When KBiSn2O6 in Fm-3m, cubic is calculated with MACE-MPA-0 (machine-learned potential), the V/N is 13.5 A^3/atom. When CoPtCu in P3m1, trigonal (+0.8% biaxial strain parallel to (0001)) is calculated with GGA-PBEsol, the magnetization M is 0.65 μB/atom. When MnFe7 in Cmmm, orthorhombic (+0.5% biaxial strain parallel to (010)) is calculated with WC, the DOS within ~0.2 eV of EF is 0.958 states/eV per atom, the near-EF spin polarization is 45.86 % and the largest local spin magnetic moment μ_spin is 2.211 Bohr magnetons. We ran LAK on Rh in Fm-3m, cubic and found that its bulk modulus is 224 GPa. As measured, it has a bulk modulus of 270.4 GPa (measurement temperature between 1 and 300 K). When InAlO3 in R3c, rhombohedral (ε_[1-100] = +1%, uniaxial) is calculated with GGA-PBEsol, the cell parameter a is 5.187 Å, the c-axis lattice parameter is 13.34 Å, the crystallographic density Dx is 6.124 g/cm³, the mean distance to the closest neighbouring atom is 1.939 Å, the minimum distance from Al to its nearest neighbors is 1.893 Å and the longest Al bond length in the first coordination shell is 2.006 Å. When body-centered cubic Mo (ε_[111] = +2.4%, uniaxial) is calculated with DFT-LDA, the calculated E_gap is 0.00 eV. When unstrained Mo (Im-3m) is measured, the band gap is 0 eV (a metal, no gap). When Ni4In3Al3 in P2/m, monoclinic (ε_[100] = -1.2%, uniaxial) is calculated with GGA-PBE, the DOS within ~0.2 eV of EF is 0.318 states/eV per atom and the uniaxial normal stress (compression negative) is -2.187 GPa. When CdZnTe2 in R3m, rhombohedral (at 2 GPa) is calculated with PET-OMat-S (machine-learned potential), the V/N is 31.4 A^3/atom. We ran GGA-PBEsol on In2NP in Pmn21 and found that its cell parameter a is 3.793 Å, its b lattice parameter is 6.752 Å, its c-axis lattice parameter is 6.191 Å, its crystallographic density Dx is 5.751 g/cm³ and its mean distance to the closest neighbouring atom is 2.258 Å. When InGa2SbAs2 in P3m1 is calculated with PET-OMAD-S (machine-learned potential), the formation energy per atom is -0.19 eV per atom. We ran GGA-PBEsol on Cu2CdSnO4 in C2/m, monoclinic (+2% biaxial strain parallel to (001)) and found that its V/N is 14.2 A^3/atom. We ran GGA-PBE on FeCoNi in I4mm, tetragonal (at 16 GPa) and found that its cell parameter a is 2.433 Å, its c-axis lattice parameter is 10.54 Å, its crystallographic density Dx is 9.232 g/cm³, its mean distance to the closest neighbouring atom is 2.432 Å, its minimum distance from Fe to its nearest neighbors is 2.433 Å and its longest Fe bond length in the first coordination shell is 2.474 Å. We ran rSCAN on Li3SbS4 in I-43m, cubic and found that its hole effective mass mh* harmonically averaged over directions is 0.764 m₀. We ran GGA-PBEsol on GaNb2AsS4 in P-3m1, trigonal (remark: doubtful) and found that its DOS within ~0.2 eV of EF is 0.382 states/eV per atom. We ran PBE+D3(BJ) on Ti3VS8 in P2/m (on the lattice of Hf3VS8) and found that its calculated E_gap is 0.00 eV. We ran r2SCAN meta-GGA on LiBaF3 in Pm-3m and found that its lowest optical-branch frequency at the BZ center (negative for an imaginary mode) is 138.6 1/cm, its average high-frequency dielectric constant is 2.503, its n∞ (orientational average) is 1.582 and its extraordinary minus ordinary refractive index is 0.000. Measurements on it find a refractive index of 1.64 (at 193 nm). When normal spinel Mg2TiO4 in Fd-3m is calculated with PBEsol+D3(BJ), the calculated E_gap is 4.59 eV. When AgF in Pm-3m (-1% biaxial strain in the (001) plane) is calculated with GGA-PBE, the energy difference ΔE with respect to the unstrained lattice is 1.078 meV per atom and the mean biaxial stress (tension positive) is -0.931 GPa. When CSi7 in P-43m, cubic is calculated with PET-OMat-S (machine-learned potential), the bulk modulus is 102 GPa. We ran GGA-PBE on LuSi2NbO8 in I-4m2 and found that its formation energy per atom is -2.83 eV per atom. We ran PET-OMat-S+D3(BJ) (machine-learned potential) on Na3Cu5O4 in Cm, monoclinic (-1.6% biaxial strain parallel to (001)) and found that its V/N is 13.4 A^3/atom. We ran vdW-DF on cotunnite-type SnCl2 (+4.5% biaxial strain parallel to (100)) (remark: doubtful) and found that its average electron effective mass is 0.98 m₀. When Ba3TaTi2O9 in Cmmm (-0.5% uniaxial strain along [001]) is calculated with GGA-PBEsol (remark: doubtful), the DOS within ~0.4 eV of EF is 0.189 states/eV per atom. When NaLiB2F8 in Amm2 (+1% biaxial strain in the (010) plane) is calculated with PET-MAD-S 1.6 (machine-learned potential), the V/N is 11.1 A^3/atom.